First-principles data

1. YSc2GaN4 (Cm), at 4 GPa: PBE computed direct gap E<sub>g</sub>,dir 1.371 eV
2. Sc<sub>2</sub>Se<sub>2</sub>Te (#160), -1% biaxial strain parallel to (0001): PBE+D3(BJ) (remark: doubtful: the gap is so narrow that the bands may be crossed or inverted) computed direct gap E<sub>g</sub>,dir 0.926 eV
3. C (carbon) (#227): GW (G0W0 from PBE) computed direct gap E<sub>g</sub>,dir 7.326 eV; vs measured: smallest direct gap = 7.3 eV (diamond, Γ25'v to Γ15c)
4. La<sub>2</sub>PbSnO<sub>6</sub> (#148): HSEsol computed direct gap E<sub>g</sub>,dir 3.953 eV
5. ZnIn<sub>2</sub>S<sub>2</sub>Se<sub>2</sub> (#35): HSEsol computed direct gap E<sub>g</sub>,dir 1.968 eV
6. Ba<sub>2</sub>SbTaO<sub>6</sub> (#225), under 5 GPa pressure: LDA computed direct gap E<sub>g</sub>,dir 1.442 eV
7. gamma-germanium nitride: GLLB-SC computed direct gap E<sub>g</sub>,dir 3.057 eV
8. ordered AlP<sub>0.5</sub>As<sub>0.5</sub> (#160), biaxially strained by +1% in the (0001) plane, cell otherwise fixed: AM05 computed direct gap E<sub>g</sub>,dir 2.031 eV
9. In<sub>2</sub>GaN<sub>3</sub> (#119): r²SCAN computed direct gap E<sub>g</sub>,dir 0.328 eV
10. TiSiC<sub>2</sub> (#156): r²SCAN+rVV10 computed direct gap E<sub>g</sub>,dir 1.213 eV
11. HfS<sub>2</sub> (hafnium disulfide) (#164), lattice parameters set to HfSe<sub>2</sub> values: WC computed direct gap E<sub>g</sub>,dir 1.855 eV
12. KF (Fm-3m): PBEsol computed direct gap E<sub>g</sub>,dir 6.154 eV; vs measured: band gap = 10.7 eV (rocksalt)